formula  symmetry  system  theory  remark  result
wurtzite beryllium oxide  -  Ni_Be  DD-RSH-CAM  the carriers may be the host's own; a charge may not be stable; this method missed its lab check  highest stable charge state 2 e
4H-silicon carbide  P6_3mc  Pt_Si, at the 2b Wyckoff position with 4 C nearest neighbours, average distance 1.89 Å  HSE  -  highest stable charge state 2 e; lowest stable defect charge state -2 e
wurtzite GaN  P63mc  interstitial Co  HSE  a lower state may be missing; a further charge may be stable; this method missed its lab check  highest stable charge state 2 e; lowest stable defect charge state 0.00 e
YAG (YAG)  -  P_Al, Wyckoff position 24d, coordinated by 4 O at an average distance of 1.77 Å  DD-RSH-CAM  a further charge may be stable  highest stable charge state 2 e; lowest stable defect charge state 0.00 e
Al7ScN8  Cm  As_N, chemically ordered alloy, 2a site, 4 Al neighbors, mean bond length 1.94 Å  HSE  a further charge may be stable; the carriers may be the host's own; a charge may not be stable  highest stable charge state 6 e
GeAsSe  Pnna  interstitial H  HSE  a lower state may be missing  highest stable charge state 1 e; lowest stable defect charge state -1 e
cubic aluminum phosphide  -  Si_P  DD-RSH-CAM  this method missed its lab check  highest stable charge state 1 e; lowest stable defect charge state -1 e
AlIn3As4  P-43m  Zn_Al, atomically ordered alloy  DD-RSH-CAM  this method missed its lab check  highest stable charge state 0.00 e; lowest stable defect charge state -1 e